We ran r2SCAN+rVV10 on the reaction Ge-Se + HF → Ge-F + H-Se of one molecule with one Ge-Se bond in amorphous GeSe network (at one 2.37 Å bond picked for a low transition state, with the attacked Ge bonded to 2 Se and 2 Ge, and the leaving Se to 2 Ge at an angle of 113° to the bond, with the molecule beside it, before it reacts) (remark: a learned potential made the glass) and found that its net Bader charge of the germanium atom under attack is 0.49 e, its Bader charge on the leaving Se atom is -0.64 e, its AIM charge on the fluorine atom from the reactant molecule is -0.81 e and its atoms-in-molecules (AIM) net charge of the transferred hydrogen is 0.67 e.